First-principles data

r²SCAN run on Sc2MgIr4In [P4/mmm] finished: volume = 16 Å^3/atom
r²SCAN run on ScNiAl5 [P4/mmm] finished: shortest Ni–Al distance = 2.45 Å, shortest Al–Al bond length = 2.64 Å, shortest Sc–Al distance = 2.87 Å